Calculated properties

* Ti2Pd on β-Ga2O3(001): r²SCAN with HSE06 band edges (remark: this method failed its lab check) Schottky barrier Φn -0.21 eV, Schottky barrier Φp 4.40 eV
* NbB contact to c-BN(110): r²SCAN with HSE06 band edges (remark: this method failed its lab check) Schottky barrier Φn 3.20 eV, Schottky barrier Φp 2.58 eV
* D0a Cu₃Al(001) contact to orthorhombic perovskite NaMgF₃(010): r²SCAN+rVV10 with HSE06 band edges (remark: this method failed a lab check: a barrier's change between two metals on one substrate) Schottky barrier Φn 3.12 eV, Schottky barrier Φp 6.49 eV
* tetragonal Sn(100) contact to orthorhombic Ag₂SeO₄(011): r²SCAN+rVV10 with HSE06 band edges (remark: this method failed a lab check: a barrier's change between two metals on one substrate) Schottky barrier Φn 0.16 eV, Schottky barrier Φp 1.87 eV
* NbGa₃ contact to BeTe(001): r²SCAN with HSE06 band edges (remark: this method failed its lab check) Schottky barrier Φn 1.14 eV, Schottky barrier Φp 1.27 eV
* orthorhombic Ni₂Si(100) contact to cubic Y₂Ti₂O₇(100): r²SCAN+rVV10 with HSE06 band edges (remark: this method failed a lab check: a barrier's change between two metals on one substrate) Schottky barrier Φn 1.39 eV, Schottky barrier Φp 3.11 eV
* Al(111)/β-YF3-structured YF₃(010) stack: r²SCAN+rVV10 with HSE06 band edges Schottky barrier Φn 2.96 eV
* a-GeMgO₃–4H-SiC interface: r²SCAN with hybrid band edges (remark: a learned potential made the glass; this method failed a lab check: barrier for electrons) conduction band offset (GeMgO₃ relative to 4H-SiC) -0.152 eV
* TaC contact to diamond(001): r²SCAN with HSE06 band edges (remark: this method failed its lab check) Schottky barrier Φn 4.36 eV, Schottky barrier Φp 0.94 eV
* P42/mnm RuO2(110) on Pnma CaSc2O4(001): r²SCAN+rVV10 with HSE06 band edges (remark: this method failed a lab check: a barrier's change between two metals on one substrate) Schottky barrier Φn 3.47 eV, Schottky barrier Φp 1.73 eV
* 1L WSe₂ on a Mo(100) electrode: r²SCAN+rVV10 with HSE06 band edges (remark: this method failed a lab check: a barrier's change between two contacts, against spectra) Schottky barrier Φn 0.653 eV, Schottky barrier Φp 1.097 eV
* Ba(110)/orthorhombic perovskite-structured LaScO₃(100) stack: r²SCAN+rVV10 with HSE06 band edges Schottky barrier Φn 1.27 eV